Computed values

1. MoCrP₄ in Cm: rMS-RPBEl density of states within about 0.4 eV of the Fermi energy 0.279 states/eV per atom
2. Pd₈InAl₂ in P-1, neutral missing Pd atom (v_Pd) (next to 1 Al, 2 In and 9 Pd), 33-atom supercell: rev-vdW-DF2 density of states within about 0.4 eV of the Fermi energy 0.420 states/eV per atom
3. Hf3TiBi2P2 in P3m1, Ge substituting for Bi (next to 6 Hf), 1 in 8: DFT-r2SCAN density of states within about 0.4 eV of the Fermi energy 0.398 states/eV per atom
4. Mg₃YSc₃ in P6₃/m: HSE03 density of states within about 0.4 eV of the Fermi energy 1.120 states/eV per atom
5. NbRu₂RhAl₂ in P4mm, Co-on-Ru substitution (Co_Ru) (14-fold site), 1-in-8 replacement: DFT-HSE06 density of states within about 0.4 eV of the Fermi energy 0.352 states/eV per atom
6. Ru₅Si₃ in Pbam, Ge-on-Si substitution (Ge_Si) (8-fold site), 1-in-12 replacement: HISS density of states within about 0.4 eV of the Fermi energy 0.368 states/eV per atom
7. Ti₃Ta₂NbRu₆ in P-3m1, neutral Ta antisite on the Ru site (Ta_Ru) (next to 4 Ta and 4 Ti), 36-atom supercell: DFT-PBEsol density of states within about 0.4 eV of the Fermi energy 0.848 states/eV per atom
8. HfW₃Pd₄Si₄ in Pm: DFT-r2SCAN density of states within about 0.4 eV of the Fermi energy 0.432 states/eV per atom
9. D88 Zr₅Si₃, Pb-on-Si substitution (Pb_Si), 16.7% Pb substitution: DFT-HSE06 density of states within about 0.4 eV of the Fermi energy 0.393 states/eV per atom
10. La₃Y₃ScSe₈ in R-3m, neutral Sc antisite on the Se site (Sc_Se) (5-fold site), 30-atom supercell: DFT-HSE06 density of states within about 0.4 eV of the Fermi energy 0.429 states/eV per atom
11. CaLaBi6 in P4/mmm, As substituting for Bi (next to 8 Bi and 4 Ca), 1 in 24: r2SCAN+SOC density of states within about 0.4 eV of the Fermi energy 0.576 states/eV per atom
12. TaNbCN in P63mc, neutral Nb-on-Ta antisite, 32-atom cell: TM density of states within about 0.4 eV of the Fermi energy 0.314 states/eV per atom
13. Y₂Ir₃PtSi₄ in P-4m2, neutral missing Ir atom (v_Ir) (4-fold site), 30-atom supercell: DFT (LDA) density of states within about 0.4 eV of the Fermi energy 0.480 states/eV per atom
14. Nb10Si7 in P-31m, neutral Nb vacancy (site 2 of 3), 34-atom cell: r2SCAN+SOC (remark: doubtful: the average over energy may be far from the value at the Fermi level itself, and can even change the other way) density of states within about 0.4 eV of the Fermi energy 0.473 states/eV per atom
15. epsilon-Cu₃Sn in Pmmn: DFT-r2SCAN density of states within about 0.4 eV of the Fermi energy 0.254 states/eV per atom
16. Ti₃Ta₄SiC₄ in P3m1: r2SCAN+SOC density of states within about 0.4 eV of the Fermi energy 0.454 states/eV per atom
17. Cu3Au-type PtCu₃, Re-on-Pt substitution (Re_Pt), 1-in-8 replacement: SG4 density of states within about 0.4 eV of the Fermi energy 0.558 states/eV per atom
18. Ni3In in Pm-3m, Zr substituting for Ni, 1 in 24: DFT-r2SCAN density of states within about 0.4 eV of the Fermi energy 0.830 states/eV per atom, spin polarization near the Fermi level -28.98 %, total spin magnetic moment of the cell 3.522 μB, maximum local spin moment 0.480 μB
19. Hf₃S₃Se₂Te in P3m1, Cl-on-Te substitution (Cl_Te), 1-in-4 replacement: vdW-DF-cx density of states within about 0.4 eV of the Fermi energy 0.240 states/eV per atom
20. Ag2PO4 in I4/mmm: DFT-PBEsol density of states within about 0.4 eV of the Fermi energy 0.397 states/eV per atom
21. Ni₃Cu₂Ga in C2/m: WC density of states within about 0.4 eV of the Fermi energy 0.513 states/eV per atom
22. Ag₂F₅ in P-1: v2-sregTM density of states within about 0.4 eV of the Fermi energy 0.236 states/eV per atom
23. InBi in P4/nmm: BLYP density of states within about 0.4 eV of the Fermi energy 0.319 states/eV per atom
24. Nb₄SnC₂S in P-6m2, neutral C antisite on the S site (C_S), 32-atom supercell: DFT-PBEsol density of states within about 0.4 eV of the Fermi energy 0.451 states/eV per atom